First-principles data

| formula | space group | case | theory | remark | result |
|---|---|---|---|---|---|
| Ag2AuNi3Sn2 | #25 | - | SevenNet-l3i5 (machine-learned potential) | - | incompressibility 127 GPa |
| AlGa3N8Sb4 | #156 | - | PET-OMat-S (machine-learned potential) | - | heat of formation 0.01 eV/atom |
| NbW | #166 | - | SevenNet-0 (machine-learned potential) | doubtful: it relaxed to a cell whose proportions differ from the given one's by over 8% | energy per atom referenced to the Cmmm structure 82.40 meV atom⁻¹ |
| CdMg2O4Zn | #123 | (110) plane strained biaxially by +1% | GGA-PBE | - | computed min. direct gap 2.165 eV |
| AuInSn2 | #164 | - | WC | - | heat of formation -0.06 eV/atom |
| GeSi3Ti4 | #10 | - | rev-vdW-DF2 | - | density of states N(E) averaged over approximately EF ± 0.2 eV 0.527 states/eV per atom |
| SnTe4Zn3 | #123 | at 1 GPa | DFT-LDA | - | atomic volume 24.0 Å3/atom |
| C7Si6Ti | #160 | uniaxially strained by +0.75% along [0001] | GGA-PBEsol | - | average lateral strain -0.095 % |
| MoP4TaW2 | #25 | - | SevenNet-0 (machine-learned potential) | - | atomic volume 14.9 Å3/atom |
| CdMgS4Zn2 | #156 | - | MACE-MPA-0 (machine-learned potential) | without LO-TO splitting | maximum zone-center phonon frequency (no LO-TO splitting) 351 cm^-1 |
| In2ClI | Amm2 | +3.6% biaxial strain in the (001) plane | LDA (VWN) | - | computed band gap Eg 1.25 eV |
| IrNi2PtSi4 | #6 | - | r2SCAN meta-GGA | doubtful: it includes the strain energy of another functional's geometry | heat of formation -0.60 eV/atom |
| As4CsFe4Rb | #12 | alternating spin-up and spin-down (110) planes | GGA-PBEsol | - | density ρ 5.813 g/cc; average nearest-neighbor distance 2.560 angstrom |
| InSbSe3 | - | sheet, on the lattice of BiSbSe3 | GGA-PBEsol | - | lowest Γ-point phonon frequency excluding acoustic modes (imaginary reported as negative) 32.74 cm^-1 |
| As2FeAlO6 | R3m | - | HSE06 hybrid DFT | - | magnetic moment per atom 0.50 μB per atom |
| Co4Fe5Ni | #123 | - | MACE-MPA-0 (machine-learned potential) | - | Hill-averaged shear modulus GH 92.58 GPa; aggregate Young's modulus Y (VRH) 240.3 GPa; single-crystal elastic constant C11 269.9 GPa; single-crystal elastic constant C12 166.0 GPa; single-crystal elastic constant C13 163.7 GPa; single-crystal elastic constant C33 259.0 GPa |
| HfO4V | #7 | - | SevenNet-0 (machine-learned potential) | - | incompressibility 189 GPa |
| EuPd2Sn2 | #129 | - | r2SCAN meta-GGA | doubtful: it includes the strain energy of another functional's geometry | heat of formation -0.78 eV/atom |
| Al8S2Se3Te3 | #156 | - | HSE06@PBE | - | computed band gap Eg 1.29 eV |
| NbZn3 | #221 | same cell size and shape as VZn3 | GGA-PBEsol | - | density of states N(E) averaged over approximately EF ± 0.2 eV 0.306 states/eV per atom; Fermi-surface average of vF 5.989 10⁵ m/s; Hill-averaged shear modulus GH 106.3 GPa; aggregate Young's modulus Y (VRH) 272.4 GPa; single-crystal elastic constant C11 307.6 GPa; single-crystal elastic constant C12 158.2 GPa |
| sodium silicide | #15 | (001) plane strained biaxially by +1.6% | GGA-PBE | - | computed min. direct gap 1.240 eV |
| ReSe4W | - | 2D sheet, in-plane strain: +3.6%, biaxial | r2SCAN meta-GGA | - | work function 5.05 eV |
| GeNb2O8Ta | #25 | at 4 GPa | GGA-PBEsol | - | atomic volume 10.2 Å3/atom |
| InN4ScY2 | #12 | uniaxially strained by +2.4% along [001] | PET-MAD-S 1.6+D3(BJ) (machine-learned potential) | - | atomic volume 13.3 Å3/atom |